DFT results

formula, symmetry, system, functional, remark, result, experiment
(111)-oriented cubic Ir surface, "Fm-3m, No. 225", -, RPBE//rev-vdW-DF2, not checked against measurements, work function 5.33 eV, "Ir (fcc, Fm-3m): work function = 5.76 eV (single crystal, (111) face, field emission retarding potential)"
"TiN(111), with a full layer of O in the places of the next N, after adsorbing 6.5 F per nm²", -, "reaction 1/2 F2(g) → F(surface), 0.93 nm² cell", rev-vdW-DF2//r²SCAN+rVV10, "not checked against measurements; a rebuilt layer, which a real surface needn't reach", mean reaction energy (from zero up to this coverage) -3.52 eV; mean reaction energy (from 3.2 per nm² up to this coverage) -3.11 eV, -
wurtzite GaN, "P63mc, No. 186", "boron at the gallium position adjacent to a vacancy on the gallium sublattice, charge -2, spin 1/2, about C1 symmetry, nucleus: N with 1 B at 1.60 Å and 2 Ga at 1.99 to 2.00 Å, with the most spin", HSE06, -, isotropic ¹⁴N hyperfine coupling a 37.5 MHz; axial ¹⁴N hyperfine coupling b (A∥ = a + 2b) 39.7 MHz; quadrupole coupling eQVzz/h of ¹⁴N 3.70 MHz; field-gradient asymmetry η 0.33; net spin on the atom (in its Voronoi cell) 0.851 electrons; net s spin on the atom (in its PAW sphere) 0.024 electrons, -
loss of H⁻ from GeHF2 on gas-phase electron attachment to leave neutral GeF2, -, -, B2GP-PLYP-D3(BJ)//ωB97X-D3(BJ), not checked against measurements, thermochemical threshold energy at 0 K 0.46 eV, -
Cl atom elimination from SnCl3Br upon gas-phase electron capture to leave the SnCl2Br⁻ anion, -, -, ωB97M-V//ωB97X-D3(BJ), not checked against measurements, thermochemical threshold energy at 0 K -0.53 eV, -
"Si0.5Ge0.5(100)-(2×1), with one H on each dimer atom", -, "etch step (*Ge)2(*GeH)SiH + HF(g) → (*Ge)2SiHF + *GeH2 (HF breaking the Si-Ge dimer bond), at a site where one Si atom starts bonded to H at 1.49, Ge at 2.38, Ge at 2.39, Ge at 2.44 Å, 1.22 nm² cell", rev-vdW-DF2//r²SCAN+rVV10, r2SCAN+rVV10 missed its lab check on barriers; one random arrangement of the alloy, activation barrier (from the adsorbed state) 1.32 eV; transition-state energy (relative to the separated reactants) 1.14 eV; reverse barrier 2.17 eV; overall barrier (largest rise from any state to a later one) 1.32 eV, -
wurtzite CdS, P63mc, Zr on Cd's site, DD-RSH-CAM, less sure for a partly filled d or f shell, transition level above valence band (+2/+1) 2.22 eV; transition level below conduction band (+2/+1) 0.59 eV, -
bare W(110) surface, -, "one impact of a neutral 5 eV Cl atom, incident along the normal, aimed at a point 0.1 Å from the highest W atom, on a line that passes 0.10 Å from W at the top and 1.48 Å from W 2.1 Å below the top, slab at 0 K, at the moment of the greatest force on the projectile", PBEsol on r²SCAN geometries, "not checked against measurements; one trajectory, not a mean", potential energy (relative to the slab at rest and the projectile far away) 3.79 eV, -